compound & space group & case & theory & remark & result \\
\hline
delta-molybdenum mononitride & P6$_3$mc, hexagonal & Al-on-Mo substitution (site 1 of 2), 1 in 16 & r²SCAN & doubtful: a reported test of magnetic order or of stability may not show what is said of it & substitution energy 0.09 eV \\
Rb2GeCl4Br2 & I4/mmm & Se substituting for Cl, 1 in 16 & GGA-PBEsol & - & total spin moment m$_s$ of the cell 1 μB; maximum atom-resolved spin moment 0.460 μB \\
As$_6$BaGe$_7$P$_6$ & P-1, triclinic & - & revPBE0 & - & calculated band gap E$_g$ 2.06 eV \\
Al$_2$SrTe$_4$ & I422, tetragonal & neutral vacancy on the Te sublattice, 28-atom cell & HSE & - & calculated largest energy gap near the Fermi level 1.946 eV; calculated electronic gap between occupied and empty levels 1.946 eV \\
(110) Cu$_2$ScY surface & P4/mmm, tetragonal & 9.4 Å film & HISS & doubtful: it includes the strain energy of another functional's geometry & surface energy σ 1.18 J/m2 \\
(100) Co$_3$FePd$_3$ surface & Imm2, orthorhombic & 4.0 Å film & GGA-PBEsol & - & surface energy σ 2.30 J/m2 \\
Tl3OAt & P63/mmc & neutral H interstitial, 30-atom cell & r²SCAN & - & total spin moment m$_s$ of the cell 1 μB \\
MnNi$_4$Pd & F-43m, cubic & neutral Ni-on-Pd antisite, 24-atom cell, from the pure elements & optB88-vdW & doubtful: it includes the strain energy of another functional's geometry & defect formation enthalpy ΔH$_f$ 0.43 eV \\
(001) As$_2$SSc$_3$ surface & Immm, orthorhombic & 11.3 Å film & r2SCAN+rVV10 & - & surface energy σ 1.72 J/m2 \\
AlAs$_6$In$_5$ & C2, monoclinic & - & MS-B86bl & - & calculated largest energy gap near the Fermi level 0.235 eV; calculated electronic gap between occupied and empty levels 0.235 eV \\
Cr$_4$HfTa$_4$Ti$_3$ & P2/m, monoclinic & - & SevenNet-0 (machine-learned potential) & - & transverse elastic wave velocity in the polycrystal 1.918 km/s; Debye temperature from elastic constants 256.9 K \\
(11-20) AuBiIn surface & P6$_3$mc, hexagonal & 6.7 Å film & rMS-RPBEl & doubtful: it includes the strain energy of another functional's geometry & surface energy σ 0.43 J/m2 \\